At the RPBE//rev-vdW-DF2 level, the reaction CH3* → CH2* + H* on Si-terminated NiSi2(111) precovered with 3.5 CH3 per nm² (slab area 1.15 × 10⁻¹⁴ cm² per cell) shows an energy barrier for the surface reaction from the adsorbed initial state of 1.83 eV, a reverse barrier referenced to the products adsorbed separately of 0.84 eV and a difference in gas-referenced transition-state energy between the covered and clean surfaces (covered − clean) of -0.01 eV.

At the r2SCAN+rVV10//rev-vdW-DF2 level, the reaction IrCp(CO)2* → Ir(CO)2* + (Cp)* on Ir(100) (remark: the same calculation in rev-vdW-DF2 missed its lab check; an adsorbate's ring lies on the surface, and has nearly left its metal; it probably has a faster way to split) shows an energy barrier for the surface reaction from the adsorbed initial state of 0.76 eV.

According to RPBE//rev-vdW-DF2, the dissociation of adsorbed CH₃CH₂I into adsorbed CH₂CH₂I and H on Mo(110) with 1.7 preadsorbed ethylbenzene molecules per nm² (1.75 nm² cell, PhEt: ethylbenzene) (remark: the layer rearranges into a higher form than its reference, and a lower one may exist; the search may have missed a lower arrangement of the layer; the saddle is mainly another motion than the bond's breaking; a reactant or product has no intact minimum; further bonds break past the saddle) has an energy barrier for the surface reaction from the adsorbed initial state of 0.63 eV.

At the RPBE//rev-vdW-DF2 level, the elementary step *Cp → *cyclo[CCHCHCHCH] + *H on the Al/Ru termination of RuAl(110) shows an energy barrier for the surface reaction from the adsorbed initial state of 0.53 eV.

According to RPBE//rev-vdW-DF2, the splitting of Mo(CO)₃* into Mo(CO)₂* and CO* on the Mo₅Si₃(110) surface with silicon as the outermost layer (remark: the saddle has no imaginary mode on a rigid slab; the barrier may be too low, as DFT didn't follow the whole path) has an energy barrier for the surface reaction from the adsorbed initial state of 1.43 eV.

At the rev-vdW-DF2 level, the reaction Al(Me-amd)(C2H5)* → Al(C2H5)* + Me-amd* on Al/Cu-terminated η2-CuAl(001) (axes b < c < a) (Me-amd: N,N'-dimethylacetamidinate) (remark: this method missed its lab check) shows an energy barrier for the surface reaction from the adsorbed initial state of 1.04 eV.

At the RPBE//rev-vdW-DF2 level, the formation of Mo(C₆H₆)(NH₃)* and C₆H₆* from Mo(C₆H₆)₂(NH₃)* on the Mo/N-terminated (001) facet of β-phase Mo₂N (remark: an adsorbate's ring lies on the surface, and has nearly left its metal) shows an energy barrier for the surface reaction from the adsorbed initial state of 0.57 eV.

According to rev-vdW-DF2, the ligand-loss step Ti(cyclo[CCHCHCHCH])(ad) → cyclo[CCHCHCHCH](ad) + Ti(ad) on the Si/Ti-terminated (0001) facet of Ti₅Si₃ (remark: this method missed its lab check; the program warned about an electronic state; the saddle has no imaginary mode on a rigid slab) has an energy barrier for the surface reaction from the adsorbed initial state of 0.75 eV.

According to rev-vdW-DF2, the reaction Ru(EtCp)(dmpd)* → Ru(dmpd)* + (EtCp)* on Ru(10-11) (dmpd: 2,4-dimethylpentadienyl) (remark: this method missed its lab check; a lower path, on which other bonds change too, may exist; DFT didn't follow the whole path) has an energy barrier for the surface reaction from the adsorbed initial state of 1.33 eV and a transition-state energy relative to the gas-phase reactant of -0.47 eV.

At the RPBE//rev-vdW-DF2 level, the reaction SiH4* → SiH3* + H* on Si-terminated IrSi(011) (axes b < a < c) precovered with 8.9 Cl per nm² (1.57 nm² cell) shows an energy barrier for the surface reaction from the adsorbed initial state of 1.16 eV and a reverse barrier referenced to the products adsorbed separately of 1.81 eV.

At the RPBE//rev-vdW-DF2 level, the reaction AlH3(N(CH3)3)* → AlH3* + N(CH3)3* on Al/Co-terminated CoAl(110) precovered with 17.6 Co per nm² (0.91 nm² cell) (remark: may include the slab's own magnetism; an adsorbed state may be short-lived; it may split as it lands; the barrier may be far too high, as the path may not begin at the reactant's lowest pose; the path may rise further; only an estimate, as no saddle converged; further bonds break past the saddle) shows an energy barrier for the surface reaction from the adsorbed initial state of 3.55 eV.

At the RPBE//rev-vdW-DF2 level, the reaction (CH3)2NNH2* → CH3N(CH2)NH2* + H* on Rh(111) precovered with 1.3 hfac per nm² (1.57 nm² cell, hfac: hexafluoroacetylacetonate) shows an energy barrier for the surface reaction from the adsorbed initial state of 0.99 eV.